Relaxed structures from a DFT study of Ti on Si's site at the 90° Shockley partial in Si (Fd-3m)

They can include metastable forms and reference structures, such as a clean host or a free molecule. Learned potentials proposed many of the starting structures, and made any amorphous part.

The defect in the dipole's cell (Si575Ti, charge -2, net moment 2 μB), relaxed in r2SCAN:
576
Lattice="18.8433 -18.9121 -0.0004 21.0148 18.9121 -0.0003 0 0 15.3992" pbc="T T T"
Si 16.445 -13.005 0.04
Si 23.081 -12.993 0.043
Si 18.66 -12.212 0.035
Si 25.254 -12.157 0.037
Si 11.922 -9.871 0.027
Si 7.477 -6.666 0.046
Si 9.706 -5.796 0.043
Si 30.703 3.335 0.041
Si 30.708 5.759 0.039
Si 32.936 6.638 0.041
Si 26.256 9.051 0.001
Si 28.495 9.845 0.027
Si 21.752 12.21 0.031
Si 17.325 13.013 0.025
Si 23.968 12.995 0.043
Si 21.008 -16.156 0.094
Si 16.538 -15.365 0.077
Si 9.699 -3.378 0.065
Si 31.761 -2.857 0.082
Si 5.069 -2.752 0.102
Si 35.338 2.736 0.083
Si 8.653 2.899 0.127
Si 4.341 3.566 0.098
Si 17.214 15.362 0.063
Si 23.871 15.355 0.082
Si 19.397 16.161 0.077
Si 37.901 -0.397 0.15
Si 2.487 0.399 0.18
Si 35.617 0.378 0.179
Si 4.745 -0.394 0.252
Si 31.274 -0.588 0.49
Si 9.1 0.62 0.527
Si 11.369 0.628 1.427
Si 29.032 -0.609 1.493
Si 15.752 -0.399 1.698
Si 26.419 -3.587 1.826
Si 13.149 -3.48 1.824
Si 19.885 -3.544 1.839
Si 28.632 -2.899 1.806
Si 15.446 -2.744 1.823
Si 22.116 -2.736 1.837
Si 22.379 -0.385 1.794
Si 18.011 0.397 1.766
Si 24.621 0.412 1.766
Si 18.291 2.748 1.821
Si 24.96 2.753 1.845
Si 11.783 2.912 1.784
Si 13.998 3.6 1.804
Si 20.526 3.55 1.837
Si 14.055 5.942 1.842
Si 15.286 -9.849 1.926
Si 21.939 -9.846 1.919
Si 28.518 -9.795 1.87
Si 17.516 -9.062 1.917
Si 24.135 -9.038 1.911
Si 30.731 -6.784 1.866
Si 17.549 -6.698 1.878
Si 24.153 -6.694 1.875
Si 32.907 -5.965 1.945
Si 13.081 -5.862 1.878
Si 19.778 -5.903 1.874
Si 26.359 -5.925 1.855
Si 27.257 3.492 1.858
Si 20.633 5.909 1.87
Si 27.331 5.866 1.896
Si 16.257 6.723 1.855
Si 22.866 6.699 1.883
Si 9.687 6.801 1.863
Si 16.269 9.074 1.881
Si 22.899 9.062 1.917
Si 11.902 9.814 1.869
Si 25.131 9.844 1.93
Si 18.473 9.858 1.909
Si 18.43 12.212 1.943
Si 17.688 -16.15 2.007
Si 19.886 -15.356 2.009
Si 13.083 -13.031 1.972
Si 19.781 -13 1.966
Si 15.309 -12.22 1.96
Si 21.978 -12.201 1.961
Si 10.811 -9.037 1.953
Si 10.826 -6.631 1.957
Si 6.321 -5.892 1.977
Si 32.842 -3.635 1.995
Si 6.249 -3.519 2.014
Si 34.978 -2.761 2.011
Si 8.47 -2.652 2.026
Si 31.946 2.644 2.007
Si 5.442 2.767 2.033
Si 34.169 3.509 1.999
Si 7.571 3.661 2.039
Si 7.508 5.993 1.968
Si 29.593 6.615 1.953
Si 29.609 9.02 1.954
Si 25.107 12.215 1.963
Si 20.631 13.003 1.957
Si 20.524 15.359 1.994
Si 22.725 16.148 2.01
Si 1.401 -0.404 2.086
Si 38.999 0.4 2.066
Si 34.602 -0.416 2.161
Si 5.816 0.42 2.198
Si 32.316 0.309 2.341
Si 8.095 -0.312 2.385
Si 12.383 -0.305 3.424
Si 28.04 0.308 3.495
Si 25.744 -0.394 3.639
Si 14.677 0.406 3.598
Si 29.639 -3.743 3.749
Si 25.413 -2.738 3.743
Si 12.027 -2.649 3.741
Si 19.077 -0.399 3.707
Si 21.325 0.412 3.726
Si 15.004 2.753 3.722
Si 17.224 3.551 3.748
Si 10.778 3.758 3.736
Si 18.632 -9.846 3.847
Si 25.221 -9.822 3.841
Si 14.162 -9.056 3.847
Si 20.846 -9.049 3.84
Si 27.418 -9.046 3.798
Si 14.192 -6.676 3.809
Si 20.875 -6.69 3.803
Si 27.418 -6.726 3.783
Si 29.638 -6.047 3.781
Si 16.443 -5.906 3.799
Si 23.089 -5.885 3.796
Si 16.545 -3.544 3.757
Si 23.191 -3.528 3.762
Si 18.801 -2.75 3.761
Si 28.393 2.654 3.763
Si 21.608 2.762 3.764
Si 23.866 3.552 3.774
Si 17.32 5.913 3.783
Si 23.97 5.913 3.808
Si 10.782 6.064 3.776
Si 13 6.744 3.775
Si 19.541 6.701 3.798
Si 26.222 6.68 3.823
Si 12.999 9.065 3.796
Si 19.567 9.058 3.831
Si 15.197 9.84 3.825
Si 21.784 9.85 3.845
Si 21.007 -16.155 3.941
Si 16.552 -15.356 3.926
Si 16.452 -12.996 3.89
Si 23.082 -12.993 3.892
Si 18.667 -12.206 3.885
Si 25.254 -12.157 3.887
Si 11.926 -9.859 3.879
Si 7.476 -6.662 3.898
Si 9.706 -5.795 3.894
Si 9.699 -3.377 3.916
Si 31.772 -2.886 3.944
Si 5.068 -2.753 3.949
Si 35.356 2.75 3.935
Si 30.726 3.376 3.904
Si 4.34 3.566 3.946
Si 30.714 5.788 3.89
Si 32.945 6.655 3.893
Si 26.254 9.057 3.855
Si 28.495 9.851 3.879
Si 15.164 12.171 3.861
Si 21.75 12.21 3.878
Si 17.339 12.999 3.878
Si 23.967 12.994 3.892
Si 17.242 15.351 3.923
Si 23.869 15.354 3.929
Si 19.419 16.157 3.931
Si 37.954 -0.397 4.007
Si 2.489 0.4 4.014
Si 8.652 2.897 3.977
Si 4.744 -0.395 4.093
Si 35.698 0.395 4.05
Si 31.326 -0.61 4.334
Si 9.097 0.617 4.379
Si 29.085 -0.606 5.345
Si 11.366 0.626 5.279
Si 15.748 -0.398 5.551
Si 22.429 -0.384 5.636
Si 18.005 0.4 5.622
Si 24.699 0.402 5.6
Si 11.782 2.911 5.636
Si 28.518 -9.793 5.72
Si 30.731 -6.775 5.72
Si 17.553 -6.695 5.729
Si 24.16 -6.687 5.725
Si 13.08 -5.861 5.729
Si 19.784 -5.899 5.724
Si 26.367 -5.916 5.705
Si 26.432 -3.576 5.672
Si 13.148 -3.479 5.676
Si 19.894 -3.54 5.688
Si 28.651 -2.891 5.657
Si 15.444 -2.743 5.675
Si 22.129 -2.732 5.684
Si 24.978 2.749 5.689
Si 18.289 2.751 5.672
Si 27.275 3.481 5.694
Si 13.996 3.6 5.657
Si 20.525 3.553 5.692
Si 14.054 5.941 5.698
Si 20.632 5.911 5.723
Si 27.339 5.859 5.74
Si 16.258 6.718 5.719
Si 22.865 6.701 5.737
Si 9.687 6.802 5.713
Si 11.901 9.82 5.72
Si 13.091 -13.025 5.822
Si 19.786 -12.995 5.816
Si 15.316 -12.215 5.811
Si 21.983 -12.197 5.812
Si 15.29 -9.845 5.776
Si 21.944 -9.842 5.77
Si 17.52 -9.058 5.768
Si 10.812 -9.035 5.806
Si 24.139 -9.032 5.762
Si 10.826 -6.63 5.809
Si 32.918 -5.985 5.794
Si 6.319 -5.891 5.828
Si 32.863 -3.663 5.846
Si 7.508 5.994 5.819
Si 29.596 6.622 5.807
Si 29.609 9.025 5.806
Si 16.272 9.066 5.759
Si 22.897 9.064 5.769
Si 25.13 9.845 5.785
Si 18.476 9.853 5.762
Si 18.438 12.204 5.798
Si 25.105 12.216 5.815
Si 20.637 12.999 5.811
Si 17.697 -16.146 5.858
Si 19.893 -15.351 5.86
Si 6.246 -3.517 5.864
Si 34.992 -2.77 5.858
Si 8.467 -2.652 5.876
Si 1.433 -0.402 5.934
Si 39.051 0.41 5.912
Si 31.965 2.652 5.855
Si 5.44 2.767 5.883
Si 34.183 3.517 5.852
Si 7.569 3.661 5.889
Si 20.535 15.354 5.851
Si 22.733 16.147 5.862
Si 34.651 -0.419 5.997
Si 5.805 0.418 6.048
Si 8.088 -0.312 6.236
Si 32.381 0.317 6.15
Si 12.379 -0.307 7.275
Si 28.119 0.309 7.39
Si 14.671 0.405 7.449
Si 25.803 -0.395 7.501
Si 27.422 -9.039 7.648
Si 27.426 -6.718 7.633
Si 29.642 -6.027 7.637
Si 16.444 -5.906 7.648
Si 23.095 -5.88 7.646
Si 29.655 -3.72 7.608
Si 16.548 -3.544 7.605
Si 23.202 -3.523 7.61
Si 12.024 -2.651 7.592
Si 18.806 -2.749 7.608
Si 25.427 -2.733 7.593
Si 19.093 -0.399 7.551
Si 21.352 0.408 7.566
Si 15.003 2.75 7.574
Si 28.41 2.656 7.604
Si 21.619 2.758 7.612
Si 17.224 3.546 7.601
Si 23.881 3.542 7.623
Si 10.778 3.762 7.587
Si 17.324 5.904 7.639
Si 10.781 6.069 7.628
Si 12.999 6.754 7.628
Si 16.457 -12.995 7.74
Si 23.083 -12.99 7.744
Si 18.671 -12.204 7.736
Si 25.256 -12.153 7.738
Si 11.927 -9.864 7.73
Si 18.635 -9.844 7.697
Si 25.225 -9.818 7.691
Si 14.163 -9.058 7.698
Si 20.849 -9.046 7.69
Si 7.475 -6.663 7.749
Si 14.193 -6.677 7.659
Si 20.881 -6.687 7.653
Si 9.704 -5.795 7.745
Si 30.721 5.778 7.737
Si 23.974 5.905 7.657
Si 32.948 6.648 7.745
Si 19.54 6.702 7.651
Si 26.229 6.664 7.673
Si 26.256 9.047 7.706
Si 12.996 9.079 7.651
Si 19.569 9.06 7.686
Si 28.494 9.849 7.731
Si 15.189 9.869 7.691
Si 21.785 9.851 7.698
Si 15.148 12.211 7.746
Si 21.751 12.211 7.734
Si 17.34 12.995 7.727
Si 23.968 12.997 7.745
Si 21.008 -16.154 7.794
Si 16.556 -15.353 7.779
Si 9.696 -3.377 7.766
Si 31.808 -2.905 7.787
Si 5.068 -2.751 7.803
Si 38 -0.394 7.837
Si 35.363 2.747 7.787
Si 8.651 2.899 7.828
Si 30.735 3.364 7.758
Si 4.341 3.568 7.797
Si 17.242 15.34 7.776
Si 23.871 15.357 7.784
Si 19.419 16.155 7.781
Si 2.483 0.4 7.879
Si 35.77 0.405 7.863
Si 4.741 -0.393 7.952
Si 31.444 -0.617 8.128
Si 9.094 0.619 8.228
Si 11.363 0.627 9.129
Si 29.229 -0.584 9.245
Si 15.75 -0.4 9.396
Si 26.454 -3.563 9.517
Si 13.148 -3.481 9.525
Si 19.896 -3.542 9.536
Si 28.668 -2.856 9.52
Si 15.445 -2.745 9.523
Si 22.133 -2.734 9.532
Si 22.438 -0.388 9.487
Si 18.008 0.396 9.463
Si 24.719 0.389 9.451
Si 18.292 2.746 9.521
Si 24.989 2.737 9.543
Si 11.78 2.911 9.485
Si 27.293 3.454 9.545
Si 13.995 3.599 9.505
Si 20.528 3.551 9.537
Si 14.054 5.94 9.545
Si 15.285 -9.857 9.626
Si 21.946 -9.84 9.62
Si 28.522 -9.78 9.572
Si 17.515 -9.064 9.617
Si 24.143 -9.027 9.612
Si 17.551 -6.7 9.578
Si 24.168 -6.681 9.575
Si 30.732 -6.745 9.581
Si 13.08 -5.862 9.579
Si 19.782 -5.902 9.572
Si 26.375 -5.903 9.554
Si 27.343 5.841 9.595
Si 20.634 5.91 9.571
Si 29.595 6.613 9.648
Si 16.257 6.718 9.567
Si 22.867 6.699 9.583
Si 9.689 6.812 9.564
Si 16.272 9.066 9.606
Si 22.899 9.062 9.618
Si 11.901 9.844 9.574
Si 25.131 9.844 9.632
Si 18.474 9.858 9.615
Si 17.695 -16.149 9.712
Si 19.891 -15.352 9.712
Si 13.083 -13.059 9.671
Si 19.785 -12.996 9.668
Si 15.307 -12.231 9.66
Si 21.983 -12.196 9.663
Si 10.812 -9.038 9.655
Si 10.825 -6.632 9.658
Si 6.319 -5.891 9.679
Si 32.896 -5.891 9.676
Si 6.247 -3.517 9.716
Si 34.978 -2.787 9.701
Si 8.468 -2.651 9.727
Si 31.965 2.542 9.679
Si 5.442 2.77 9.734
Si 34.167 3.471 9.713
Si 7.571 3.666 9.74
Si 7.511 5.999 9.669
Si 29.61 9.02 9.656
Si 18.433 12.211 9.655
Si 25.107 12.216 9.665
Si 20.634 13.003 9.663
Si 20.531 15.359 9.705
Si 22.73 16.15 9.716
Si 32.782 -3.54 9.802
Si 1.412 -0.401 9.8
Si 34.786 -0.431 9.805
Si 39.017 0.403 9.79
Si 5.809 0.421 9.902
Si 32.55 0.189 9.964
Si 8.089 -0.311 10.087
Si 12.381 -0.307 11.123
Si 28.079 0.263 11.283
Si 14.674 0.404 11.296
Si 12.026 -2.65 11.441
Si 19.084 -0.402 11.394
Si 25.784 -0.438 11.365
Si 21.337 0.408 11.401
Si 15.004 2.75 11.421
Si 17.225 3.545 11.447
Si 10.778 3.762 11.436
Si 18.63 -9.85 11.547
Si 25.234 -9.806 11.541
Si 14.159 -9.065 11.547
Si 20.844 -9.052 11.539
Si 27.43 -9.012 11.497
Si 14.191 -6.682 11.508
Si 20.875 -6.693 11.501
Si 27.444 -6.683 11.484
Si 16.442 -5.91 11.497
Si 23.09 -5.889 11.495
Si 29.655 -5.95 11.489
Si 29.714 -3.621 11.469
Si 16.547 -3.547 11.453
Si 23.196 -3.534 11.46
Si 18.804 -2.752 11.455
Si 25.428 -2.77 11.45
Si 28.397 2.62 11.481
Si 21.616 2.758 11.457
Si 23.877 3.544 11.465
Si 17.324 5.904 11.486
Si 23.974 5.906 11.503
Si 10.782 6.069 11.475
Si 19.541 6.702 11.499
Si 26.227 6.668 11.517
Si 12.999 6.752 11.474
Si 12.997 9.074 11.493
Si 19.569 9.06 11.535
Si 15.187 9.868 11.533
Si 21.785 9.851 11.546
Si 21.009 -16.152 11.645
Si 16.548 -15.364 11.63
Si 16.448 -13.005 11.592
Si 23.087 -12.986 11.593
Si 18.662 -12.21 11.586
Si 25.26 -12.144 11.587
Si 11.923 -9.872 11.577
Si 7.476 -6.664 11.598
Si 9.705 -5.795 11.594
Si 9.698 -3.377 11.615
Si 31.674 -2.358 11.588
Si 35.357 2.724 11.64
Si 30.748 3.341 11.589
Si 4.343 3.571 11.648
Si 30.713 5.773 11.581
Si 32.946 6.635 11.591
Si 26.257 9.049 11.551
Si 28.495 9.847 11.579
Si 15.142 12.209 11.576
Si 21.751 12.211 11.583
Si 17.33 13.009 11.584
Si 23.968 12.996 11.594
Si 17.229 15.358 11.631
Si 23.87 15.357 11.635
Si 19.411 16.158 11.637
Si 5.067 -2.75 11.653
Si 37.949 -0.397 11.73
Si 2.483 0.401 11.733
Ti 30.753 0.459 11.673
Si 8.652 2.899 11.677
Si 4.74 -0.393 11.802
Si 35.688 0.376 11.787
Si 9.097 0.619 12.078
Si 11.367 0.627 12.977
Si 15.75 -0.4 13.245
Si 29.055 -0.583 13.284
Si 22.41 -0.389 13.319
Si 18.008 0.396 13.311
Si 24.673 0.397 13.286
Si 11.782 2.911 13.334
Si 28.521 -9.781 13.416
Si 30.728 -6.755 13.404
Si 17.547 -6.703 13.427
Si 24.155 -6.695 13.426
Si 13.08 -5.863 13.427
Si 19.779 -5.905 13.421
Si 26.358 -5.923 13.409
Si 26.43 -3.591 13.393
Si 13.148 -3.482 13.373
Si 19.89 -3.545 13.384
Si 32.747 -3.471 13.431
Si 28.629 -2.873 13.381
Si 15.445 -2.746 13.371
Si 22.125 -2.738 13.38
Si 18.292 2.745 13.368
Si 24.975 2.742 13.385
Si 27.275 3.469 13.405
Si 13.997 3.599 13.354
Si 20.527 3.551 13.384
Si 27.336 5.85 13.438
Si 14.055 5.94 13.393
Si 20.634 5.909 13.419
Si 16.258 6.717 13.414
Si 22.867 6.699 13.431
Si 9.688 6.812 13.41
Si 16.271 9.066 13.448
Si 11.902 9.837 13.412
Si 13.069 -13.067 13.522
Si 19.782 -12.999 13.517
Si 15.297 -12.238 13.51
Si 21.979 -12.2 13.511
Si 15.28 -9.862 13.476
Si 21.94 -9.847 13.469
Si 17.511 -9.068 13.466
Si 10.811 -9.04 13.503
Si 24.135 -9.037 13.461
Si 10.825 -6.634 13.506
Si 6.32 -5.891 13.527
Si 32.866 -5.845 13.457
Si 34.944 -2.749 13.548
Si 34.146 3.461 13.542
Si 7.511 5.999 13.517
Si 29.594 6.604 13.505
Si 29.61 9.014 13.501
Si 22.899 9.062 13.466
Si 25.131 9.844 13.479
Si 18.473 9.859 13.463
Si 18.432 12.213 13.5
Si 25.107 12.215 13.513
Si 20.633 13.002 13.512
Si 17.691 -16.151 13.563
Si 19.888 -15.354 13.562
Si 6.248 -3.517 13.565
Si 8.469 -2.651 13.576
Si 39.018 0.403 13.645
Si 31.927 2.555 13.555
Si 5.443 2.77 13.583
Si 7.571 3.665 13.589
Si 20.528 15.358 13.553
Si 22.727 16.149 13.566
Si 1.413 -0.402 13.652
Si 34.495 -0.421 13.677
Si 32.107 0.154 13.758
Si 5.811 0.421 13.751
Si 8.091 -0.311 13.936
Si 12.384 -0.307 14.972
Si 27.906 0.32 15.107
Si 14.677 0.404 15.146
Si 19.083 -0.401 15.244
Si 25.662 -0.401 15.232
Si 27.418 -9.046 15.347
Si 27.418 -6.728 15.334
Si 29.637 -6.049 15.333
Si 16.442 -5.909 15.346
Si 23.082 -5.891 15.345
Si 29.638 -3.748 15.305
Si 16.546 -3.546 15.303
Si 23.179 -3.536 15.315
Si 18.804 -2.752 15.305
Si 12.027 -2.651 15.29
Si 25.395 -2.749 15.3
Si 21.335 0.409 15.253
Si 28.361 2.645 15.337
Si 15.005 2.75 15.27
Si 21.612 2.758 15.307
Si 17.226 3.543 15.296
Si 23.871 3.546 15.315
Si 10.779 3.763 15.284
Si 17.325 5.902 15.332
Si 10.782 6.07 15.323
Si 19.542 6.701 15.347
Si 13.001 6.753 15.321
Si 12.997 9.077 15.337
Si 18.628 -9.851 15.396
Si 25.221 -9.823 15.39
Si 14.158 -9.063 15.396
Si 20.842 -9.054 15.389
Si 14.191 -6.68 15.357
Si 20.87 -6.695 15.352
Si 23.972 5.907 15.352
Si 26.225 6.671 15.367
Si 19.569 9.059 15.381
Si 15.18 9.889 15.359
Si 21.786 9.85 15.395
Si 15.129 12.24 15.377
